formula	symmetry	system	theory	remark	result
TiWAl6	P4/mmm	V substituting for W, 1 in 4	DFT-PBEsol	-	density of states within about 0.4 eV of the Fermi level 0.328 states/eV per atom
Pt<sub>2</sub>Co<sub>3</sub>Ni<sub>3</sub>	C2/m, #12	-	optB86b-vdW	-	density of states within about 0.4 eV of the Fermi level 1.287 states/eV per atom; spin polarisation near the Fermi level -63.60 %; largest spin moment on one atom 1.686 μB
fluorite-type PtGa<sub>2</sub>	-	neutral Pt self-interstitial, supercell size: 24 atoms	TPSS	-	density of states within about 0.4 eV of the Fermi level 0.388 states/eV per atom
PtPdGeSi	Pmn21	-	DFT (r2SCAN)	-	density of states within about 0.4 eV of the Fermi level 0.246 states/eV per atom
TaNbAsP	Imm2, #44	neutral As-on-Ta antisite, supercell size: 36 atoms	DFT-PBEsol	-	density of states within about 0.4 eV of the Fermi level 0.311 states/eV per atom
PtCuAl<sub>4</sub>	R-3m, #166	-	optB86b-vdW	-	density of states within about 0.4 eV of the Fermi level 0.350 states/eV per atom
Ti<sub>2</sub>NbN<sub>3</sub>	I4/mmm, #139	W substituting for Nb, 1 of 5 replaced	PBE+rVV10L	-	density of states within about 0.4 eV of the Fermi level 0.433 states/eV per atom
RuPtAl<sub>2</sub>	Fm-3m, #225	Au substituting for Pt, 1 of 8 replaced	DFT (r2SCAN)	-	density of states within about 0.4 eV of the Fermi level 0.359 states/eV per atom
Pb<sub>3</sub>C<sub>2</sub>Ge	P3m1, #156	B substituting for C (site 2 of 2), 25% B substitution	PBE+D3(BJ)	-	density of states within about 0.4 eV of the Fermi level 0.252 states/eV per atom
C14 Laves phase ZrRe<sub>2</sub>	-	neutral interstitial N atom, supercell size: 36 atoms	DFT (r2SCAN)	doubtful: the average over energy may be far from the value at the Fermi level itself, and can even change the other way	density of states within about 0.4 eV of the Fermi level 0.803 states/eV per atom
δ′-niobium nitride	P6<sub>3</sub>/mmc, #194	-	DFT (r2SCAN)	-	density of states within about 0.4 eV of the Fermi level 0.184 states/eV per atom
bcc iron	Im-3m, #229	Re at a substitutional site, 1 of 32 replaced	DFT-PBEsol	doubtful	density of states within about 0.4 eV of the Fermi level 0.873 states/eV per atom; spin polarisation near the Fermi level 27.91 %; net spin moment of the cell 66.09 μB; largest spin moment on one atom 2.331 μB
HfNb<sub>2</sub>WO<sub>8</sub>	Pmmm, #47	-	DFT (r2SCAN)	-	density of states within about 0.4 eV of the Fermi level 0.451 states/eV per atom
Sn<sub>4</sub>As<sub>3</sub>	R-3m, #166	neutral Sn self-interstitial, supercell size: 28 atoms	DFT (r2SCAN)	-	density of states within about 0.4 eV of the Fermi level 0.307 states/eV per atom
HfTaC<sub>2</sub>	Cm, #8	-	DFT-PBEsol	-	density of states within about 0.4 eV of the Fermi level 0.255 states/eV per atom
CoAgAl<sub>2</sub>	P4/mmm, #123	Ge substituting for Al, (001) biaxial strain ε<sub>∥</sub> = -2.4% (ordered-cell indexing), 12.5% Ge	DFT-PBEsol	-	density of states within about 0.4 eV of the Fermi level 0.425 states/eV per atom; spin polarisation near the Fermi level 3.27 %; net spin moment of the cell 1.874 μB; largest spin moment on one atom 0.468 μB